According to r²SCAN, rhombohedral La1 Lu1 O2 (R$\bar{3}$m, #166) has a density of electronic states g(E) within roughly 0.4 eV on either side of the Fermi level of 0.225 states/eV per atom.